{"formula": "amorphous In-Ga oxide (In:Ga = 1:1)", "case": "O atom (bonded to 1 In and 2 Ga; 3.12 Å from the defect) at an O vacancy with one H 2.4 Å away (charge -1; as H on metal; the missing O was bonded to 1 In and 2 Ga; the metals nearest to the vacant site are Ga at 1.3 Å, In at 1.9 Å, Ga at 2.2 Å, Ga at 3.6 Å and In at 3.6 Å)", "xc": "DFT (r2SCAN)", "remark": "such values missed their lab check; a learned potential made the glass; metals trap two of the electrons, and in HSE06 such forms are almost never as stable as charge +1", "oxygen-17 quadrupolar coupling C_Q [MHz]": 5.30, "EFG asymmetry parameter η": 0.45}
{"formula": "non-crystalline Ga-Zn oxide of metal composition Ga:Zn = 1:1", "case": "O atom (bonded to 2 Ga and 1 Zn at 1.83 to 1.95 Å), defect-free, quenched sample 5", "xc": "LAK on r2SCAN geometries", "remark": "such values missed their lab check; a learned potential made the glass", "oxygen-17 quadrupolar coupling C_Q [MHz]": 5.32}
{"formula": "non-crystalline In-Zn oxide of metal composition In:Zn = 1:5", "case": "O atom (neighbours Zn at 1.98 Å (which has 4 O), In at 2.05 Å (4 O), In at 2.07 Å (5 O); 2.35 Å from the defect) at an O vacancy (charge +2; the missing O was bonded to 2 In and 2 Zn; nearest metals In at 2.4 Å, In at 2.5 Å, Zn at 2.6 Å, Zn at 2.6 Å and Zn at 3.4 Å)", "xc": "DFT (r2SCAN)", "remark": "such values missed their lab check; a learned potential made the glass", "oxygen-17 quadrupolar coupling C_Q [MHz]": 5.92, "EFG asymmetry parameter η": 0.39}
{"formula": "amorphous-phase Ga2O3", "case": "O atom (bonded to 3 Ga; 2.54 Å from the defect) at an O vacancy (charge +2; the missing O was bonded to 3 Ga; nearest metals Ga at 1.4 Å, Ga at 2.0 Å, Ga at 2.3 Å, Ga at 2.7 Å and Ga at 3.3 Å)", "xc": "HSE06 on r2SCAN geometries", "remark": "such values missed their lab check; a learned potential made the glass; the sign means little, as η is near 1", "oxygen-17 quadrupolar coupling C_Q [MHz]": 5.28}
{"formula": "amorphous In-Ga-Zn-O (In:Ga:Zn = 3:2:1)", "case": "O atom (bonded to 3 Ga at 1.84 to 1.88 Å), defect-free, quenched sample 6", "xc": "r2SCAN with semicore states", "remark": "such values missed their lab check; a learned potential made the glass", "oxygen-17 quadrupolar coupling C_Q [MHz]": 6.25}
{"formula": "amorphous In-Ga-Zn-O (In:Ga:Zn = 1:1:2)", "case": "O atom (bonded to 1 Ga and 3 Zn; 3.06 Å from the defect) (the lower in coupling of 2 such) at interstitial H (charge -1; as H on metal; nearest metals Zn at 1.6 Å, In at 1.9 Å, Ga at 2.5 Å, Ga at 3.0 Å and Ga at 3.4 Å)", "xc": "DFT (r2SCAN)", "remark": "such values missed their lab check; a learned potential made the glass; usually not the lowest form at this charge; includes a lasting rearrangement of the glass", "oxygen-17 quadrupolar coupling C_Q [MHz]": -2.31, "EFG asymmetry parameter η": 0.20}
{"formula": "non-crystalline In-Zn oxide of metal composition In:Zn = 1:2", "case": "O atom (bonded to 3 In and 1 Zn at 1.99 to 2.32 Å), defect-free, quenched sample 5", "xc": "r2SCAN with semicore states", "remark": "such values missed their lab check; a learned potential made the glass; the sign means little, as η is near 1", "oxygen-17 quadrupolar coupling C_Q [MHz]": -3.71}
{"formula": "amorphous Ga-Zn oxide (Ga:Zn = 1:2)", "case": "O atom (bonded to 1 Ga and 3 Zn; 3.93 Å from the defect) at an O vacancy holding two H (charge +2; as one H on metal and a hydroxyl; the missing O was bonded to 1 Ga and 3 Zn; nearest metals Zn at 1.7 Å, Zn at 2.0 Å, Zn at 2.9 Å, Ga at 3.0 Å and Zn at 3.1 Å)", "xc": "HSE06 on r2SCAN geometries", "remark": "such values missed their lab check; a learned potential made the glass; includes a lasting rearrangement of the glass", "oxygen-17 quadrupolar coupling C_Q [MHz]": -3.06}
{"formula": "amorphous In-Ga-Zn oxide (In:Ga:Zn = 3:1:1)", "case": "O atom (bonded to 3 In at 2.02 to 2.18 Å), defect-free, quenched sample 5", "xc": "r2SCAN with semicore states", "remark": "such values missed their lab check; a learned potential made the glass", "oxygen-17 quadrupolar coupling C_Q [MHz]": 2.98}
{"formula": "non-crystalline In-Zn oxide of metal composition In:Zn = 2:1", "case": "O atom (bonded to 2 In and 1 Zn at 1.88 to 2.13 Å), defect-free, quenched sample 6", "xc": "LAK on r2SCAN geometries", "remark": "such values missed their lab check; a learned potential made the glass", "oxygen-17 quadrupolar coupling C_Q [MHz]": 5.23}
{"formula": "amorphous In-Ga-Zn oxide (In:Ga:Zn = 1:4:1)", "case": "O atom (of a hydroxyl; neighbours Ga at 1.92 Å (which has 5 O), Zn at 2.17 Å (5 O), Zn at 2.31 Å (5 O); H at 0.984 Å; 0.98 Å from the defect) at interstitial H (charge -1; as a hydroxyl; nearest metals Ga at 2.5 Å, Zn at 2.5 Å, Ga at 2.5 Å, Ga at 2.5 Å and Ga at 2.7 Å)", "xc": "HSE06 on r2SCAN geometries", "remark": "such values missed their lab check; a learned potential made the glass; metals trap two of the electrons, and in HSE06 such forms are almost never as stable as charge +1; includes a lasting rearrangement of the glass", "oxygen-17 quadrupolar coupling C_Q [MHz]": -3.84, "EFG asymmetry parameter η": 0.77}
{"formula": "non-crystalline In-Ga oxide of metal composition In:Ga = 1:5", "case": "O atom (bonded to 3 Ga; 3.87 Å from the defect) at interstitial H (charge -1; as H on metal; nearest metals Ga at 1.5 Å, Ga at 2.7 Å, Ga at 2.8 Å, Ga at 2.9 Å and Ga at 3.1 Å)", "xc": "DFT (r2SCAN)", "remark": "such values missed their lab check; a learned potential made the glass; usually not the lowest form at this charge", "oxygen-17 quadrupolar coupling C_Q [MHz]": 5.39, "EFG asymmetry parameter η": 0.79}
{"formula": "amorphous In-Ga-Zn-O (In:Ga:Zn = 10:1:1)", "case": "O atom (bonded to 4 In; 3.95 Å from the defect) at interstitial H (charge -1; as H on metal; nearest metals In at 1.9 Å, In at 2.2 Å, Ga at 2.9 Å, Zn at 2.9 Å and In at 3.1 Å)", "xc": "LAK on r2SCAN geometries", "remark": "such values missed their lab check; a learned potential made the glass; usually not the lowest form at this charge; the sign means little, as η is near 1", "oxygen-17 quadrupolar coupling C_Q [MHz]": 0.95}
{"formula": "non-crystalline In-Zn oxide of metal composition In:Zn = 1:1", "case": "O atom (bonded to 3 In at 2.11 to 2.14 Å), defect-free, quenched sample 6", "xc": "r2SCAN with semicore states", "remark": "such values missed their lab check; a learned potential made the glass", "oxygen-17 quadrupolar coupling C_Q [MHz]": 4.13}
{"formula": "amorphous In-Ga-Zn-O (In:Ga:Zn = 1:2:1)", "case": "O atom (bonded to 1 In, 1 Ga and 1 Zn; 3.12 Å from the defect) at an O vacancy holding one H (charge -1; as H on metal; the missing O was bonded to 2 In and 1 Ga; nearest metals Zn at 1.6 Å, Ga at 1.7 Å, In at 2.3 Å, In at 2.5 Å and In at 3.7 Å)", "xc": "LAK on r2SCAN geometries", "remark": "such values missed their lab check; a learned potential made the glass; metals trap two of the electrons, and in HSE06 such forms are almost never as stable as charge +1", "oxygen-17 quadrupolar coupling C_Q [MHz]": 5.13}
{"formula": "amorphous Ga-Zn oxide (Ga:Zn = 5:1)", "case": "O atom (bonded to 3 Ga; 1.94 Å from the defect) at an O vacancy with one H 2.9 Å away (charge -1; as H on metal; the missing O was bonded to 3 Ga; the metals nearest to the vacant site are Ga at 1.6 Å, Ga at 1.6 Å, Ga at 2.1 Å, Ga at 3.4 Å and Ga at 3.4 Å)", "xc": "DFT (r2SCAN)", "remark": "such values missed their lab check; a learned potential made the glass; metals trap two of the electrons", "oxygen-17 quadrupolar coupling C_Q [MHz]": 3.98, "EFG asymmetry parameter η": 0.76}
{"formula": "amorphous In-Ga-Zn-O (In:Ga:Zn = 2:1:2)", "case": "O atom (bonded to 1 In and 2 Ga; 2.94 Å from the defect) at an O vacancy holding one H (charge +1; as H on metal; the missing O was bonded to 2 In and 1 Zn; nearest metals In at 2.0 Å, Zn at 2.1 Å, In at 2.1 Å, Zn at 2.9 Å and Ga at 3.6 Å)", "xc": "HSE06 on r2SCAN geometries", "remark": "such values missed their lab check; a learned potential made the glass", "oxygen-17 quadrupolar coupling C_Q [MHz]": 5.10}
{"formula": "non-crystalline In-Ga oxide of metal composition In:Ga = 1:2", "case": "O atom (bonded to 2 In and 1 Ga; 3.81 Å from the defect) at interstitial H (charge +1; as a hydroxyl; nearest metals Ga at 2.5 Å, In at 2.6 Å, Ga at 2.7 Å, Ga at 2.8 Å and In at 3.2 Å)", "xc": "HSE06 on r2SCAN geometries", "remark": "such values missed their lab check; a learned potential made the glass", "oxygen-17 quadrupolar coupling C_Q [MHz]": -3.80}
{"formula": "amorphous In-Ga-Zn-O (In:Ga:Zn = 5:1:6)", "case": "O atom (bonded to 3 In and 1 Zn; to 3 In without the defect; 2.76 Å from the defect) at an O vacancy holding one H (charge -1; as H on metal; the missing O was bonded to 4 In; nearest metals In at 1.5 Å, In at 2.1 Å, In at 2.2 Å, In at 2.5 Å and Zn at 3.7 Å)", "xc": "DFT (r2SCAN)", "remark": "such values missed their lab check; a learned potential made the glass; it may ionize in a larger cell; metals trap two of the electrons, and in HSE06 such forms are almost never as stable as charge +1", "oxygen-17 quadrupolar coupling C_Q [MHz]": 2.60, "EFG asymmetry parameter η": 0.11}
{"formula": "non-crystalline Ga-Zn oxide of metal composition Ga:Zn = 1:5", "case": "O atom (bonded to 1 Ga and 3 Zn; 2.86 Å from the defect) at interstitial H (charge -1; as H on metal; nearest metals Zn at 1.8 Å, Zn at 1.8 Å, Zn at 2.6 Å, Zn at 2.8 Å and Zn at 2.8 Å)", "xc": "HSE06 on r2SCAN geometries", "remark": "such values missed their lab check; a learned potential made the glass; usually not the lowest form at this charge", "oxygen-17 quadrupolar coupling C_Q [MHz]": -2.50}
{"formula": "amorphous In-Ga-Zn oxide (In:Ga:Zn = 2:3:1)", "case": "O atom (bonded to 1 In and 2 Ga at 1.82 to 2.11 Å), defect-free, quenched sample 4", "xc": "r2SCAN with semicore states", "remark": "such values missed their lab check; a learned potential made the glass", "oxygen-17 quadrupolar coupling C_Q [MHz]": 4.59}
{"formula": "amorphous In-Ga-Zn-O (In:Ga:Zn = 3:1:2)", "case": "O atom (bonded to 2 In and 1 Ga; to 3 In and 1 Ga without the defect; 1.62 Å from the defect) at interstitial H (charge +1; as a hydroxyl; nearest metals In at 2.5 Å, Ga at 2.5 Å, In at 2.6 Å, In at 2.7 Å and Zn at 2.8 Å)", "xc": "HSE06 on r2SCAN geometries", "remark": "such values missed their lab check; a learned potential made the glass", "oxygen-17 quadrupolar coupling C_Q [MHz]": 2.84}
{"formula": "non-crystalline Ga-Zn oxide of metal composition Ga:Zn = 2:1", "case": "O atom (neighbours Ga at 1.83 Å (which has 3 O), Ga at 1.98 Å (5 O), Ga at 2.07 Å (5 O); 2.87 Å from the defect) at an O vacancy (charge 0; the missing O was bonded to 2 Ga and 1 Zn; nearest metals Ga at 1.5 Å, Ga at 1.6 Å, Zn at 1.6 Å, Zn at 3.7 Å and Ga at 3.8 Å)", "xc": "LAK on r2SCAN geometries", "remark": "such values missed their lab check; a learned potential made the glass", "oxygen-17 quadrupolar coupling C_Q [MHz]": 3.41, "EFG asymmetry parameter η": 0.53}
{"formula": "amorphous In-Ga-Zn-O (In:Ga:Zn = 5:1:3)", "case": "O atom (bonded to 3 In and 1 Zn; 2.55 Å from the defect) at an O vacancy (charge 0; the missing O was bonded to 3 In and 1 Zn; nearest metals Zn at 1.7 Å, In at 2.0 Å, In at 2.2 Å, In at 2.8 Å and Zn at 3.0 Å)", "xc": "DFT (r2SCAN)", "remark": "such values missed their lab check; a learned potential made the glass; it may ionize in a larger cell", "oxygen-17 quadrupolar coupling C_Q [MHz]": 3.59, "EFG asymmetry parameter η": 0.55}
{"formula": "low-density non-crystalline InGaZnO4 (mass density 4.75 g/cm³)", "case": "O atom (bonded to 3 In and 1 Zn; 3.23 Å from the defect) at an O vacancy (charge +2; the missing O was bonded to 2 In and 1 Ga; nearest metals Ga at 2.1 Å, In at 2.3 Å, In at 3.2 Å, In at 3.2 Å and Zn at 4.0 Å)", "xc": "HSE06 on r2SCAN geometries", "remark": "such values missed their lab check; a learned potential made the glass; includes a lasting rearrangement of the glass", "oxygen-17 quadrupolar coupling C_Q [MHz]": 2.93}
{"formula": "non-crystalline In-Ga oxide of metal composition In:Ga = 3:1", "case": "O atom (neighbours In at 2.10 Å (which has 5 O), In at 2.13 Å (6 O), In at 2.14 Å (5 O); 2.3 Å from the defect) at interstitial H (charge -1; as H on metal; nearest metals Ga at 1.6 Å, In at 2.3 Å, In at 3.0 Å, Ga at 3.4 Å and In at 3.5 Å)", "xc": "DFT (r2SCAN)", "remark": "such values missed their lab check; a learned potential made the glass; usually not the lowest form at this charge; includes a lasting rearrangement of the glass", "oxygen-17 quadrupolar coupling C_Q [MHz]": 4.05, "EFG asymmetry parameter η": 0.32}
{"formula": "amorphous-phase In2O3", "case": "O atom (bonded to 4 In; 3.33 Å from the defect) at an O vacancy (charge 0; the missing O was bonded to 4 In; nearest metals In at 1.7 Å, In at 2.2 Å, In at 2.3 Å, In at 2.6 Å and In at 3.8 Å)", "xc": "HSE06 on r2SCAN geometries", "remark": "such values missed their lab check; a learned potential made the glass; it may ionize in a larger cell; includes a lasting rearrangement of the glass", "oxygen-17 quadrupolar coupling C_Q [MHz]": 1.82}
{"formula": "non-crystalline In-Ga oxide of metal composition In:Ga = 2:1", "case": "O atom (bonded to 2 In and 1 Ga at 1.87 to 2.16 Å), defect-free, quenched sample 4", "xc": "LAK on r2SCAN geometries", "remark": "such values missed their lab check; a learned potential made the glass", "oxygen-17 quadrupolar coupling C_Q [MHz]": 1.83}
{"formula": "amorphous In-Ga-Zn oxide (In:Ga:Zn = 2:1:3)", "case": "O atom (bonded to 2 In, 1 Ga and 1 Zn; 3.20 Å from the defect) at an O vacancy holding one H (charge -1; as H on metal; the missing O was bonded to 2 In and 2 Zn; nearest metals In at 1.4 Å, In at 2.3 Å, Zn at 2.4 Å, Zn at 3.1 Å and Zn at 3.1 Å)", "xc": "DFT (r2SCAN)", "remark": "such values missed their lab check; a learned potential made the glass; it may ionize in a larger cell; metals trap two of the electrons, and in HSE06 such forms are almost never as stable as charge +1", "oxygen-17 quadrupolar coupling C_Q [MHz]": -2.80, "EFG asymmetry parameter η": 0.13}
{"formula": "amorphous In-Ga-Zn oxide (In:Ga:Zn = 1:3:6)", "case": "O atom (bonded to 1 Ga and 3 Zn; 3.48 Å from the defect) at an O vacancy holding one H (charge -1; as H on metal; the missing O was bonded to 4 Zn; nearest metals Zn at 1.6 Å, Zn at 1.8 Å, Zn at 1.8 Å, Zn at 2.3 Å and Zn at 3.1 Å)", "xc": "HSE06 on r2SCAN geometries", "remark": "such values missed their lab check; a learned potential made the glass; metals trap two of the electrons, and in HSE06 such forms are almost never as stable as charge +1; the sign means little, as η is near 1", "oxygen-17 quadrupolar coupling C_Q [MHz]": 1.87}
{"formula": "non-crystalline In-Zn oxide of metal composition In:Zn = 5:1", "case": "O atom (bonded to 3 In and 1 Zn; 2.69 Å from the defect) at interstitial H (charge -1; as a hydroxyl; nearest metals In at 2.6 Å, In at 3.0 Å, In at 3.0 Å, In at 3.3 Å and In at 3.3 Å)", "xc": "HSE06 on r2SCAN geometries", "remark": "such values missed their lab check; a learned potential made the glass; the structure isn't a minimum in HSE06; it may ionize in a larger cell; metals trap two of the electrons, and in HSE06 such forms are almost never as stable as charge +1; includes a lasting rearrangement of the glass", "oxygen-17 quadrupolar coupling C_Q [MHz]": -2.00}